amorphous indium zinc oxide with an atomic In:Zn ratio of 2:1, In atom (with a share of the trapped electrons; neighbours O at 2.11, 2.21, 2.27 and 2.52 Å; nearest metal In at 2.86 Å; 1.65 Å from the defect) at an O vacancy (charge 0; the missing O was bonded to 3 In and 1 Zn; nearest metals In at 1.6 Å, Zn at 1.8 Å, In at 2.0 Å, In at 2.9 Å and In at 3.7 Å)
functional: r2SCAN
remark: not checked against measurements; a learned potential made the glass; includes a lasting rearrangement of the glass; with the core hole its sign may differ
initial-state chemical shift of the In 1s binding energy from its mean in the defect-free film: 0.72 eV
initial-state In 1s core-level shift (CLS) from the same atom's binding energy in the pristine structure: 0.52 eV

a-InGaZnO (In:Ga:Zn = 3:1:1), In atom (bonded to 6 O; 3.53 Å from the defect) at an O vacancy (charge 0; the missing O was bonded to 1 In and 2 Ga; nearest metals In at 1.5 Å, Ga at 1.6 Å, Ga at 2.4 Å, Zn at 2.7 Å and In at 3.4 Å)
functional: r2SCAN
remark: not checked against measurements; a learned potential made the glass; with the core hole its sign may differ
initial-state chemical shift of the In 1s binding energy from its mean in the defect-free film: 0.07 eV
initial-state In 1s core-level shift (CLS) from the same atom's binding energy in the pristine structure: 0.14 eV

amorphous In-Zn oxide (In:Zn = 1:3), In atom (with a share of the trapped electrons; neighbours O at 2.11, 2.22 and 2.27 Å; nearest metal Zn at 2.72 Å; 1.88 Å from the defect) at an O vacancy holding one H (charge -1; as H on metal; the missing O was bonded to 3 In and 1 Zn; nearest metals Zn at 1.8 Å, In at 1.9 Å, Zn at 2.0 Å, In at 2.8 Å and In at 3.7 Å)
functional: r2SCAN
remark: not checked against measurements; a learned potential made the glass; it may ionize in a larger cell; metals trap two of the electrons, and in HSE06 such forms are almost never as stable as charge +1; includes a lasting rearrangement of the glass; without the cell's charged background, about 0.2 eV higher per unit of positive charge; with the core hole its sign may differ
initial-state chemical shift of the In 1s binding energy from its mean in the defect-free film: 0.52 eV
initial-state In 1s core-level shift (CLS) from the same atom's binding energy in the pristine structure: 0.46 eV

amorphous indium gallium oxide with an atomic In:Ga ratio of 2:1, In atom (bonded to 6 O; 2.83 Å from the defect) at an O vacancy holding two H (charge +2; as one H on metal and a hydroxyl; the missing O was bonded to 1 In and 2 Ga; nearest metals Ga at 1.8 Å, Ga at 2.0 Å, In at 2.6 Å, In at 3.3 Å and In at 3.3 Å)
functional: r2SCAN
remark: not checked against measurements; a learned potential made the glass; includes a lasting rearrangement of the glass; without the cell's charged background, about 0.2 eV higher per unit of positive charge; with the core hole its sign may differ
initial-state chemical shift of the In 1s binding energy from its mean in the defect-free film: 0.43 eV
initial-state In 1s core-level shift (CLS) from the same atom's binding energy in the pristine structure: 0.15 eV

amorphous In-Ga-Zn oxide (In:Ga:Zn = 3:2:1), In atom (bonded to 5 O; to 6 O without the defect; 2.17 Å from the defect) at an O vacancy (charge 0; the missing O was bonded to 2 In, 1 Ga and 1 Zn; nearest metals Zn at 1.5 Å, Ga at 1.7 Å, In at 2.2 Å, In at 2.7 Å and In at 3.2 Å)
functional: r2SCAN
remark: not checked against measurements; a learned potential made the glass; with the core hole its sign may differ
initial-state chemical shift of the In 1s binding energy from its mean in the defect-free film: 0.64 eV
initial-state In 1s core-level shift (CLS) from the same atom's binding energy in the pristine structure: 0.26 eV

amorphous indium gallium oxide with an atomic In:Ga ratio of 3:1, In atom (bonded to 5 O; 2.86 Å from the defect) at interstitial H (charge -1; as a hydroxyl; nearest metals Ga at 2.4 Å, In at 2.6 Å, In at 2.7 Å, In at 2.8 Å and In at 2.9 Å)
functional: r2SCAN
remark: not checked against measurements; a learned potential made the glass; metals trap two of the electrons, and in HSE06 such forms are almost never as stable as charge +1; includes a lasting rearrangement of the glass; without the cell's charged background, about 0.2 eV higher per unit of positive charge; with the core hole its sign may differ
initial-state chemical shift of the In 1s binding energy from its mean in the defect-free film: 0.19 eV
initial-state In 1s core-level shift (CLS) from the same atom's binding energy in the pristine structure: -0.19 eV

a-InGaZnO (In:Ga:Zn = 5:1:3), In atom (with a share of the trapped electrons; neighbours O at 2.15, 2.17, 2.26 and 2.60 Å; nearest metal Zn at 2.61 Å; 3.01 Å from the defect) at interstitial H (charge -1; as a hydroxyl; nearest metals Zn at 2.4 Å, Zn at 2.5 Å, In at 2.7 Å, In at 3.0 Å and Zn at 3.1 Å)
functional: r2SCAN
remark: not checked against measurements; a learned potential made the glass; it may ionize in a larger cell; metals trap two of the electrons, and in HSE06 such forms are almost never as stable as charge +1; without the cell's charged background, about 0.2 eV higher per unit of positive charge; with the core hole its sign may differ
initial-state chemical shift of the In 1s binding energy from its mean in the defect-free film: 0.09 eV
initial-state In 1s core-level shift (CLS) from the same atom's binding energy in the pristine structure: 0.01 eV

a-InGaZnO (In:Ga:Zn = 10:1:1), In atom (bonded to 6 O; 3.31 Å from the defect) at an O vacancy with one H 3.1 Å away (charge -1; as H on metal; the missing O was bonded to 4 In; the metals nearest to the vacant site are In at 1.7 Å, In at 1.9 Å, In at 2.2 Å, In at 3.1 Å and In at 3.7 Å)
functional: r2SCAN
remark: not checked against measurements; a learned potential made the glass; it may ionize in a larger cell; metals trap two of the electrons, and in HSE06 such forms are almost never as stable as charge +1; without the cell's charged background, about 0.2 eV higher per unit of positive charge; with the core hole its sign may differ
initial-state chemical shift of the In 1s binding energy from its mean in the defect-free film: -0.26 eV
initial-state In 1s core-level shift (CLS) from the same atom's binding energy in the pristine structure: -0.16 eV

low-density a-InGaZnO4 (ρ = 5.53 g/cm³), In atom (bonded to 6 O; 3.89 Å from the defect) at an O vacancy with one H 2.7 Å away (charge -1; as H on metal; the missing O was bonded to 2 In and 1 Zn; the metals nearest to the vacant site are Zn at 1.7 Å, In at 1.7 Å, In at 2.3 Å, Zn at 3.2 Å and In at 3.3 Å)
functional: r2SCAN
remark: not checked against measurements; a learned potential made the glass; metals trap two of the electrons, and in HSE06 such forms are almost never as stable as charge +1; without the cell's charged background, about 0.2 eV higher per unit of positive charge; with the core hole its sign may differ
initial-state chemical shift of the In 1s binding energy from its mean in the defect-free film: -0.45 eV
initial-state In 1s core-level shift (CLS) from the same atom's binding energy in the pristine structure: -0.05 eV

amorphous indium zinc oxide with an atomic In:Zn ratio of 1:2, In atom (bonded to 5 O; 3.58 Å from the defect) at an O vacancy holding one H (charge -1; as H on metal; the missing O was bonded to 2 In and 2 Zn; nearest metals In at 1.9 Å, Zn at 2.1 Å, Zn at 2.1 Å, In at 2.2 Å and Zn at 3.5 Å)
functional: r2SCAN
remark: not checked against measurements; a learned potential made the glass; it may ionize in a larger cell; metals trap two of the electrons, and in HSE06 such forms are almost never as stable as charge +1; without the cell's charged background, about 0.2 eV higher per unit of positive charge; with the core hole its sign may differ
initial-state chemical shift of the In 1s binding energy from its mean in the defect-free film: 0.31 eV
initial-state In 1s core-level shift (CLS) from the same atom's binding energy in the pristine structure: 0.06 eV

a-InGaZnO (In:Ga:Zn = 4:1:1), In atom (bonded to 6 O; to 5 O without the defect; 3.90 Å from the defect) at an O vacancy with one H 2.5 Å away (charge -1; as H on metal; the missing O was bonded to 4 In; the metals nearest to the vacant site are In at 1.9 Å, In at 2.0 Å, In at 2.0 Å, In at 2.4 Å and In at 3.7 Å)
functional: r2SCAN
remark: not checked against measurements; a learned potential made the glass; the structure isn't a minimum in HSE06; it may ionize in a larger cell; metals trap two of the electrons, and in HSE06 such forms are almost never as stable as charge +1; includes a lasting rearrangement of the glass; without the cell's charged background, about 0.2 eV higher per unit of positive charge; with the core hole its sign may differ
initial-state chemical shift of the In 1s binding energy from its mean in the defect-free film: -0.09 eV
initial-state In 1s core-level shift (CLS) from the same atom's binding energy in the pristine structure: -0.22 eV

a-InGaZnO (In:Ga:Zn = 2:1:3), In atom (bonded to 6 O; 3.62 Å from the defect) at interstitial H (charge -1; as H on metal; nearest metals Zn at 1.9 Å, In at 1.9 Å, Zn at 2.1 Å, Zn at 2.2 Å and In at 3.4 Å)
functional: r2SCAN
remark: not checked against measurements; a learned potential made the glass; usually not the lowest form at this charge; includes a lasting rearrangement of the glass; without the cell's charged background, about 0.2 eV higher per unit of positive charge; with the core hole its sign may differ
initial-state chemical shift of the In 1s binding energy from its mean in the defect-free film: 0.16 eV
initial-state In 1s core-level shift (CLS) from the same atom's binding energy in the pristine structure: -0.05 eV